PET-OMAD-S+D3(BJ) (machine-learned potential) predicts that Zn6TeS4Se in Cm (remark: without LO-TO splitting) has an ω_max(Γ) of 344 1/cm.
PBEsol predicts that HfAgSb in P4/nmm has an elastic stiffness c33 of 172.6 GPa, an elastic stiffness c44 of 11.46 GPa, a polycrystalline Poisson's ratio ν (Hill average) of 0.401, a longitudinal sound speed in the polycrystalline material of 3.122 km s⁻¹, a polycrystalline transverse sound velocity of 1.267 km s⁻¹ and a Θ_D (elastic) of 153.0 K.
LDA predicts that Mn4PdCo3 in Im-3m has a N(E) within ~0.2 eV of E_F of 0.899 states/eV per atom, a near-E_F spin polarization of 61.28 % and a largest single-site spin moment (m_max) of 2.997 μ_B.
r2SCAN predicts that Zr2N2Se in P6_3/mmc (+1% (0001) biaxial strain, out-of-plane dimension fixed) (remark: without LO-TO splitting) has an ω_max(Γ) of 649 1/cm.